Simulation summary

sapphire (alumina), P dopant on an O site, q = 0, point group C2
functional: DFT-r2SCAN
mean distance from P to 2 Al neighbours (for the defect's P): 2.105 Å
net spin moment: 1 μB